Computed values

At the r²SCAN with HSE06 band edges level, MoNi3 on Cd2SeTe(110) (remark: this method failed its lab check) shows an electron injection barrier of -0.22 eV and a hole injection barrier of 1.32 eV. At the r²SCAN+rVV10 with HSE06 band edges level, a Nb2B3(010) contact to AlGaN2(010) [wurtzite (10-10)] (remark: this method failed a lab check: a barrier's change between two metals on one substrate) shows an electron injection barrier of 1.41 eV and a hole injection barrier of 2.98 eV. According to r²SCAN+rVV10 with dielectric-dependent hybrid r²SCAN band edges, I-42d AgAlSe2(103) on I-42d AgInS2(103), fit 4 (remark: not checked against measurements) has a valence band lineup (AgAlSe2 measured from AgInS2) of 0.00 eV and a conduction band lineup (AgAlSe2 measured from AgInS2) of 1.02 eV. According to r2SCAN meta-GGA, amorphous LaTaO4 on monolayer MoSe2 (remark: a learned potential made the glass; this method failed its lab check) has a gate dielectric density of 6.990 g cm⁻³ and an insulator ε∞ of 4.053.